DFT results

| Crystal | Method | Zero-field splitting parameter D [MHz] | Rhombic zero-field splitting parameter E [MHz] | Contact hyperfine parameter a for ¹³C on site C1 [MHz] | Dipolar part b of the ¹³C hyperfine tensor at C1 [MHz] |
|---|---|---|---|---|---|
| NV⁻ center in 3C-SiC under (−0.8, −0.8, 0)% strain | VASP (PBE) | 1784 | 2.30 | 44.5 | 22.0 |
| NV⁻ in diamond at (+2, +2, −2)% strain | VASP (PBE) | 2579 | 0.115 | 86.9 | 26.3 |